Within r2SCAN+rVV10, BaSr$_{2}$GaO [P4/mmm, no. 123] is found to have a plasma frequency ω$_{p}$ of 1.42 eV, an rms band velocity at the Fermi level of 2.23 ×10⁵ m/s, a product of resistivity and mean free path of 63.4 ×10⁻¹⁶ Ω m², a minimum plasma frequency of 1.33 eV, a largest principal value of ω$_{p}$ of 1.60 eV and a figure of merit ρλ along the optimal transport axis of 58.9 ×10⁻¹⁶ Ω m².

Within r2SCAN, MnCo$_{3}$Ge$_{2}$ [P$\bar{3}$m1, no. 164] is found to have a plasma frequency ω$_{p}$ of 4.50 eV, an rms band velocity at the Fermi level of 5.53 ×10⁵ m/s, a product of resistivity and mean free path of 14.3 ×10⁻¹⁶ Ω m², a minimum plasma frequency of 3.98 eV, a largest principal value of ω$_{p}$ of 4.74 eV and a figure of merit ρλ along the optimal transport axis of 12.7 ×10⁻¹⁶ Ω m².